Simulation summary

Ir₃Zr₂Sc₂ (R3̄m, #166) by r²SCAN -> stiffness coefficient c11 252 GPa, stiffness coefficient c12 116 GPa, stiffness coefficient c13 113 GPa, stiffness coefficient c33 204 GPa, stiffness coefficient c44 78.1 GPa, stiffness coefficient c14 23.2 GPa